Calculated properties

According to PBEsol on HSE06 geometries, a regular Si-Si bond with added 2 F (charge 0; 1.1 Å into the amorphous SiO2 from the interface; nearest its centre are Si at 1.2 Å, F at 1.4 Å and O at 1.5 Å) in a stack of (001)Si/SiO₂ structure (remark: atoms' shifts narrowly missed their lab check; one small model of the interface; atoms move off their sites) has a change in initial-state O 1s binding energy caused by the defect at one atom 5.7 Å from its centre of -0.08 eV and a change in initial-state O 1s binding energy caused by the defect at one atom 5.9 Å from its centre of -0.04 eV.
According to HSE06-D3(BJ)//r2SCAN+rVV10 with a CCSD(T) cluster correction, the etch step (*Ge)SiH2Cl + HF(g) + H2O(g) → *GeH + H2O(g) + SiH2ClF(g) (HF breaking the last Si-Ge back bond, with H2O as the proton's relay) on H-covered Ge(111) with one adatom bound to each topmost Ge (simulation box with 1.25 nm² in-plane area) (remark: not checked against measurements) has a ΔE_ads of the co-adsorbed reactant pair (negative if favorable) of -0.67 eV, a ΣE(isolated products) − ΣE(isolated reactants) of -0.88 eV, a reaction energy from separated reactants to adsorbed products of -1.35 eV and an energy to remove the two co-adsorbed product molecules to the gas phase of 0.47 eV.